When an isolated slab with 6 metal-atom layers built from bulk P42/nmc ZrO2 in the (001) orientation (clean surfaces, biaxial strain ε = -1.5%, indices of the 3.6 × 3.6 × 5.2 Å bulk cell) is calculated with HSE06 on r²SCAN+rVV10 geometries (remark: not checked against measurements; the k-mesh can miss a band edge), the electron affinity (from the bulk band edge, mean of both faces) is 3.05 eV.
When a free-standing (001) film of 8 cation layers cut from monoclinic (P21/c) Hf0.5Zr0.5O2 (Hf and Zr in alternate planes, bare) is calculated with r²SCAN+rVV10 (remark: not checked against measurements; the k-mesh can miss a band edge), the electron affinity (from the bulk band edge, face with the higher vacuum level) is 3.43 eV and the electron affinity (from the bulk band edge, face with the lower vacuum level) is 3.26 eV.
When a freestanding (001)-oriented brookite (Pbca) TiO2 film 6 cation layers thick (indexing cell 9.2 Å × 5.4 Å × 5.1 Å, HCl uptake of 2 per 50 Å² per side) is calculated with one-shot HSE06 on r²SCAN+rVV10 orbitals and geometries (remark: not checked against measurements; sensitive to the arrangement of H; one-shot gaps come out too wide in this compound; the k-mesh can miss a band edge), the electron affinity (from the bulk band edge, mean of both faces) is 4.62 eV.
We ran r²SCAN+rVV10 on a freestanding HfO2 membrane with (-101) faces and 8 cation layers, derived from the monoclinic P21/c polymorph (35 Å² surface cell, 3 H2O added to each of the top and bottom faces) (remark: not checked against measurements; sensitive to the arrangement of H; the k-mesh can miss a band edge) and found that its electron affinity (from the bulk band edge, face with the higher vacuum level) is 1.83 eV and its electron affinity (from the bulk band edge, face with the lower vacuum level) is 1.76 eV.
We ran one-shot HSE06 on r²SCAN+rVV10 orbitals and geometries on a freestanding (110)-oriented film of SnO2 in the α-PbO2 structure (Pbcn, 6 cation layers thick) (orientation given in the axes of a 4.7 × 5.7 × 5.2 Å cell, both faces clean) (remark: not checked against measurements; a one-shot gap may be too wide; the k-mesh can miss a band edge) and found that its electron affinity (from the bulk band edge, mean of both faces) is 5.59 eV.
When a (110)-cut slab of B1-AlN (Fm-3m) with 12 cationic layers and vacuum on both sides (clean surface) is calculated with one-shot HSE06 on r²SCAN+rVV10 orbitals and geometries (remark: not checked against measurements; the k-mesh can miss a band edge), the electron affinity (from the bulk band edge, mean of both faces) is 0.14 eV.
We ran one-shot HSE06 on r²SCAN+rVV10 orbitals and geometries on a freestanding (110)-oriented film of GeO2 in the α-PbO2 structure (Pbcn, 3 cation layers thick) (orientation given in the axes of a 4.3 × 5.3 × 4.8 Å cell, both faces clean) (remark: not checked against measurements; the k-mesh can miss a band edge) and found that its electron affinity (from the bulk band edge, mean of both faces) is 5.17 eV.
We ran r²SCAN+rVV10 on a free-standing (100) film of 8 cation layers cut from rock salt (Fm-3m) MgO (2×2 cell, with 4 HF taken up on each face per 35 Å² cell) (remark: not checked against measurements; it may have no barrier to the lower form; sensitive to the arrangement of H; only metastable; the k-mesh can miss a band edge) and found that its electron affinity (from the bulk band edge, face with the higher vacuum level) is 2.97 eV and its electron affinity (from the bulk band edge, face with the lower vacuum level) is 0.60 eV.